At the r2SCAN+rVV10 level, NbVS₄ (Cmm2, orthorhombic) shows an effective mass of electrons of 3.00 mₑ.
At the r2SCAN+U level, Mg4Mo3O12 (Pnma) shows an effective mass of electrons of 10.00 mₑ.
According to r2SCAN, SrTa₂O₆ (P-31m, trigonal) has an effective mass of electrons of 2.40 mₑ.
At the r2SCAN+rVV10 level, Rb₃Sc₃TiS₈ (R-3m, rhombohedral) shows an effective mass of electrons of 1.60 mₑ.
According to HSE06 with spin–orbit coupling, Cu3AsO4 (P-43m) has an effective mass of electrons of 0.36 mₑ.
At the r2SCAN+rVV10 level, ordered PbTe₀.₈S₀.₂ (R-3m, rhombohedral) shows an effective mass of electrons of 0.19 mₑ.
At the r2SCAN+rVV10 level, K2Ca2AsP (P4mm) shows an effective mass of electrons of 0.31 mₑ.
At the r2SCAN+U level, Dy₂Mo₂O₇ (I4₁/a, tetragonal) shows an effective mass of electrons of 1.80 mₑ.
According to r2SCAN+rVV10, C₆H₆ClNO₂ (P2₁/m, monoclinic) has an effective mass of electrons of 2.10 mₑ.
At the r2SCAN level, KAg₃Se₂ (C2/m, monoclinic) shows an effective mass of electrons of 0.17 mₑ.
At the r2SCAN level, CuScSnS₄ (Imma, orthorhombic) shows an effective mass of electrons of 0.21 mₑ.
At the r2SCAN level, CsLu₂F₇ (Cmmm, orthorhombic) shows an effective mass of electrons of 0.54 mₑ.
At the r2SCAN+rVV10 level, Ba2CaS2I2 (I4/mmm) shows an effective mass of electrons of 0.70 mₑ.
According to r2SCAN+rVV10, TlV₃O₆(SeO₃)₂ (P6₃, hexagonal) has an effective mass of electrons of 11.00 mₑ.
According to r2SCAN, CrThO4(IO3)2 (P212121) has an effective mass of electrons of 13.00 mₑ.
According to r2SCAN+rVV10, K₂YAcSe₄ (P2/m, monoclinic) has an effective mass of electrons of 0.60 mₑ.
At the r2SCAN+rVV10 level, Fr₂AgAlI₆ (Fm-3m, cubic) shows an effective mass of electrons of 0.16 mₑ.
According to r2SCAN, MgZn₂WO₆ (R3, rhombohedral) has an effective mass of electrons of 1.80 mₑ.
According to r2SCAN, Ti(SeO3)2 (P21/c) has an effective mass of electrons of 2.00 mₑ.
At the r2SCAN+rVV10 level, CsSrGaSe₃ (Cmcm, orthorhombic) shows an effective mass of electrons of 0.35 mₑ.
At the r2SCAN+rVV10 level, KLi₂VS₄ (Ama2, orthorhombic) shows an effective mass of electrons of 3.10 mₑ.
At the r2SCAN+rVV10 level, KCeSe₄ (P4/nbm, tetragonal) shows an effective mass of electrons of 1.10 mₑ.
According to r2SCAN+rVV10, ordered Hg₀.₇₅Zn₀.₂₅S (P-43m, cubic) has an effective mass of electrons of 0.07 mₑ.
According to r2SCAN, ZnSnF6 (R-3) has an effective mass of electrons of 0.55 mₑ.